First-principles data

Crystal & Space group & System & Theory & Result & experiment \\
\hline
TiMoCo2 & Cmmm & - & DFT-PBEsol & ρ 8.710 g/cm3; mean nearest-neighbour distance 2.575 angstrom; lattice parameter a 5.312 angstrom; cell parameter along the b axis 7.005 angstrom; c lattice constant 2.681 angstrom; ⟨d$_{NN}$⟩ (Ti site, 12-fold coordination) 2.606 angstrom & - \\
beta-SiC & - & - & DFT-PBEsol & bulk modulus K 222 GPa & bulk modulus = 225 GPa (β (3C), 298 K, from elastic constants) \\
hexagonal YGa$_2$ & P6/mmm & - & DFT (LDA) & density of states within about 0.2 eV of the Fermi energy 0.415 states/eV per atom; Fermi velocity averaged over the Fermi surface 6.323 10⁵ m/s & - \\
rhombohedral Bi$_2$Te$_3$ & R-3m & (0001)-plane biaxial strain: -0.5% & PBE+D3(BJ) & lattice parameter a 4.361 angstrom; c lattice constant 30.30 angstrom; ρ 7.992 g/cm3; mean nearest-neighbour distance 3.098 angstrom; d$_{min}$(Te–first shell) 3.064 angstrom; maximum distance from Te to its first-shell neighbors 3.233 angstrom & unstrained Bi2Te3 (tetradymite, R-3m): a = 4.383, c = 30.487 Å (298 K), density = 7.7 g/cm³ \\